a-SiO2 (4.1 OH/nm²), HfI4 adsorbed, 1.45 nm² cell; optB88-vdW//r²SCAN+rVV10 (remark: not checked against measurements; one patch of a glass that a learned potential made; the reference surface relaxed to a lower form; the slab has a lower form); energy change on adsorption of the intact molecule (negative if bound): -1.35 eV